NiAgCu₂ in I4/mmm / r2SCAN / lowest q = 0 optical phonon frequency ν_opt (minus sign if imaginary) 142.1 cm^-1